DFT results

Within HSE06-D3//r²SCAN+rVV10, H$_2$S/a-Si$_3$N$_4$ (4.3 F nm⁻², 4.3 NH nm⁻²) (molecularly adsorbed at 0.86 per nm²) (remark: not checked against measurements; one small patch, and a learned potential made the glass; the surface is metastable, as it has a lower form) is found to have an E$_{ad}$ (negative values indicate attraction to the surface) of -0.49 eV. Within rev-vdW-DF2//r²SCAN+rVV10, CH$_3$F adsorbate on a bare silicon (100) substrate, p(2×2) buckled-dimer surface (molecularly adsorbed at 0.85 per nm²) (remark: the same calculation in r2SCAN+rVV10 missed its lab check) is found to have an E$_{ad}$ (negative values indicate attraction to the surface) of -0.40 eV. F adatom on Ru(0001) precovered with 9.8 NH per nm² (in-plane cell area 1.02 nm²) was studied in optB88-vdW//rev-vdW-DF2 (remark: the same calculation in rev-vdW-DF2 missed its lab check on clean surfaces; the layer rearranges into a higher form than its reference, and a lower one may exist), where its adsorption energy, with more negative values meaning stronger binding equals -4.26 eV and its ΔE$_{ads}$ relative to the clean surface (positive = weaker adsorption) equals -0.01 eV. MoO$_2$Cl adsorbed on Si-terminated t-MoSi$_2$(112) was studied in r²SCAN+rVV10//rev-vdW-DF2 (remark: the same calculation in rev-vdW-DF2 missed its lab check; the surface itself rearranges), where its adsorption energy, with more negative values meaning stronger binding equals -5.19 eV and its ΔE$_f$ [Mo(s), HCl(g), H$_2$O(g), H$_2$(g) reference] equals -3.25 eV.